hexagonal Sr<sub>3</sub>RhIn<sub>3</sub>Sn<sub>2</sub> (P-62m) | r²SCAN | heat of formation -0.61 eV per atom
Ca2CuGa3Ge4 (P-4m2) | r²SCAN | heat of formation -0.28 eV per atom
LiAgIn2I4 (P2/m) | r2SCAN+rVV10 | heat of formation -0.62 eV per atom
tetragonal FeAu<sub>4</sub> (I4/mmm) | r²SCAN | heat of formation 0.03 eV per atom
orthorhombic YScPt<sub>2</sub>Ga<sub>4</sub> (Amm2) | r²SCAN | heat of formation -0.98 eV per atom
orthorhombic Pu<sub>2</sub>Pt (Pnma) | r²SCAN | heat of formation -0.73 eV per atom
Rh2Zn3Sn2 (P63/mmc) | r²SCAN | heat of formation -0.36 eV per atom
orthorhombic Fe<sub>2</sub>Co (Cmmm) | r²SCAN | heat of formation -0.16 eV per atom
rhombohedral Ba<sub>2</sub>Pt<sub>6</sub>AlAs (R-3m) | r²SCAN | heat of formation -0.83 eV per atom
monoclinic NH<sub>4</sub>Y(SO<sub>4</sub>)<sub>2</sub>·H<sub>2</sub>O (P2<sub>1</sub>/c) | r²SCAN | heat of formation -1.57 eV per atom
YMnSi (Pnma) | r²SCAN | heat of formation -0.66 eV per atom
Mn3FeNi12 (P4/mmm) | r²SCAN | heat of formation -0.19 eV per atom
monoclinic zinc orthotellurate (C2/c) | r²SCAN | heat of formation -1.47 eV per atom
monoclinic Cu<sub>2</sub>NiAsO<sub>6</sub> (C2/c) | r2SCAN+U | heat of formation -1.02 eV per atom
AgCuRuF6 (P42nm) | r²SCAN | heat of formation -1.65 eV per atom
trigonal Ba<sub>3</sub>Rh<sub>2</sub>HfO<sub>9</sub> (P-3m1) | r²SCAN | heat of formation -2.42 eV per atom